Simulation summary

Formula, System, Theory, Remark, Result
"chlorinated m-HfO2(-111) (2.3 terminal Cl/nm², 6.9 bridging Cl/nm²)", "reaction Cl* + HfCp(NMe2)3 → NMe2* + Hf(C5H5)Cl(NMe2)2 (HfCp(NMe2)3 = (cyclopentadienyl)tris(dimethylamido)hafnium), in-plane cell area 1.31 nm²", r2SCAN+rVV10, this method missed its lab check on barriers; includes the strain of a crowded layer, surface reaction barrier starting from the adsorbed state 1.93 eV; ETS relative to the separated reactants 1.19 eV
bare TiN(100), "reaction Ru(cymene)(chd) → Ru(cymene)* + chd* (Ru(cymene)(chd) = (1,3-cyclohexadiene)(p-cymene)ruthenium) at a full inhibitor layer of bis(dimethylamino)dimethylsilane (bound by SiMe2(NMe2)2 → SiC4H12N* + C2H6N*; 1.1 per nm²), less one molecule per cell,, 1.78 nm² cell, gas at 10 Pa", transition-state theory on optB88-vdW//r2SCAN+rVV10, not checked against measurements; with estimated vibrations, "Arrhenius activation energy of the surface reaction starting from the adsorbed state at 250 °C 1.00 eV; log k (base 10, k in s⁻¹) for the surface reaction from the adsorbed state at 250 °C 3.0; log10 of the reverse rate constant in s⁻¹ at 250 °C -4.9; log10 of the reactive uptake coefficient at 250 °C -2.7"
amorphous SiO2 with 4.1 OH per nm², "reaction [C2H3O2]* + Mo(MeCp)(CO)2(NO) → [C2H3O2]Mo(MeCp)(CO)(NO)* + CO (Mo(MeCp)(CO)2(NO) = dicarbonyl(methylcyclopentadienyl)(nitrosyl)molybdenum) at a full inhibitor layer of acetic acid (bound by AcOH + OH* → C2H3O2* + H2O; 3.4 per nm²), 1.45 nm² cell, gas at 10 Pa", transition-state theory on rev-vdW-DF2//r2SCAN+rVV10, "not checked against measurements; from a constrained structure, not a true saddle; one patch of a glass that a learned potential made; the slab has a lower form; with estimated vibrations", "Arrhenius activation energy of the surface reaction starting from the adsorbed state at 250 °C 1.56 eV; log k (base 10, k in s⁻¹) for the surface reaction from the adsorbed state at 250 °C -2.1; log10 of the reverse rate constant in s⁻¹ at 250 °C 11.8; log10 of the reactive uptake coefficient at 250 °C -15.1"